First-principles data

CsLuF4 (Fd-3m, #227) was studied in PBE0, where its net moment equals 0.00 μB/atom.

Sr41Zn19 (P2/m, #10) was studied in r2SCAN meta-GGA, where its net moment equals 0.00 μB/atom.

Cs2LiBiBr6 (Fm-3m) was studied in HSEsol, where its net moment equals 0.00 μB/atom.

Sc2CoIn (P4/mmm, #123) was studied in r2SCAN meta-GGA (remark: the magnetic order is undecided), where its net moment equals 0.25 μB/atom.

Within r2SCAN meta-GGA, BaHfF6 (barium hexafluorohafnate) (R-3, #148) is found to have a net moment of 0.00 μB/atom.

Within r2SCAN meta-GGA, YMnOs (Imma) is found to have a net moment of 0.00 μB/atom.

Within r2SCAN+U, Sr2FeCrO5 (Ima2) is found to have a net moment of 0.00 μB/atom.

Within r2SCAN meta-GGA, Ce2Cr2Mn6Al9 (R-3m) is found to have a net moment of 0.95 μB/atom.

Y2TiB4N (P63/mmc, #194) was studied in r2SCAN meta-GGA, where its net moment equals 0.00 μB/atom.

Mn2SnBi2 (Ibam, #72) was studied in r2SCAN meta-GGA, where its net moment equals 1.49 μB/atom.

Within r2SCAN meta-GGA, Lu12Pd7 (Im-3, #204) is found to have a net moment of 0.18 μB/atom.

Within DFT (PBEsol), ZnAl7 (Fm-3m, #225) is found to have a net moment of 0.00 μB/atom.

PdCl2 (P42/m) was studied in r2SCAN+rVV10, where its net moment equals 0.00 μB/atom.

Within r2SCAN meta-GGA, pyrite-type cobalt phosphosulphide is found to have a net moment of 0.00 μB/atom.

Within r2SCAN+U, NiReF6 (Fm-3m) is found to have a net moment of 0.62 μB/atom.

Sr3Al2Si2 (Immm, #71) was studied in DFT (PBE), where its net moment equals 0.00 μB/atom.

Within r2SCAN meta-GGA, perovskite-type LaRh3B is found to have a net moment of 0.11 μB/atom.

Within DFT (PBE), AgLaMn2O6 (Imma, #74) is found to have a net moment of 0.00 μB/atom.

Mo2NF5 (P4/mmm, #123) was studied in r2SCAN meta-GGA, where its net moment equals 0.00 μB/atom.

SrCa2WO6 (P-1, #2) was studied in r2SCAN meta-GGA, where its net moment equals 0.00 μB/atom.

Within r2SCAN meta-GGA, Na5Co2S5 (I4mm, #107) is found to have a net moment of 0.00 μB/atom.

CuPN2 (Pna21) was studied in r2SCANh, where its net moment equals 0.00 μB/atom.

Within r2SCAN+rVV10, tetragonal dimagnesium cobalt pentahydride is found to have a net moment of 0.00 μB/atom.

LiRhAs (P63/mmc, #194) was studied in r2SCAN meta-GGA, where its net moment equals 0.00 μB/atom.

Th2Ni17 (R-3m, #166) was studied in r2SCAN meta-GGA, where its net moment equals 0.38 μB/atom.

Within r2SCAN meta-GGA, Cu2GeSe3 (copper germanium selenide) (P31m, #157) is found to have a net moment of 0.00 μB/atom.

Within r2SCAN meta-GGA, Rb2PdTe2 (Immm, #71) is found to have a net moment of 0.00 μB/atom.

Within r2SCAN+rVV10, Pb2FeMoO6 (I4mm, #107) is found to have a net moment of 0.40 μB/atom.

AgAuIn2Te4 (Pbam, #55) was studied in r2SCAN+rVV10, where its net moment equals 0.00 μB/atom.

Within r2SCAN meta-GGA, LiSi2B (P42/mnm) is found to have a net moment of 0.00 μB/atom.

Within DFT (PBE), Pt5P2 (C2/c, #15) is found to have a net moment of 0.00 μB/atom.

IrO(OH) (Pmn21, #31) was studied in r2SCAN meta-GGA, where its net moment equals 0.00 μB/atom.